BiIrF8 (P21/m) | r2SCAN+rVV10 | B/G: 2.66 | vl: 2.85 km/s | transverse sound velocity: 1.42 km/s | average speed of sound: 1.60 km/s | θ_Debye: 196 K | κph,min: 0.54 W/mK
Sr3Ga3Ge2TaO14 (P321) | DFT-r2SCAN | B/G: 2.16 | vl: 5.52 km/s | transverse sound velocity: 2.95 km/s | average speed of sound: 3.30 km/s | θ_Debye: 411 K | κph,min: 1.1 W/mK
AgNiTi (I4mm) | DFT-r2SCAN (remark: metallic, and in good metals electrons carry most of the heat) | B/G: 2.53 | vl: 5.30 km/s | transverse sound velocity: 2.70 km/s | average speed of sound: 3.02 km/s | θ_Debye: 369 K | κph,min: 1.0 W/mK
PtNiNbTa (P4mm) | DFT-r2SCAN (remark: metallic, and in good metals electrons carry most of the heat) | B/G: 2.85 | vl: 4.86 km/s | transverse sound velocity: 2.38 km/s | average speed of sound: 2.67 km/s | θ_Debye: 318 K | κph,min: 0.86 W/mK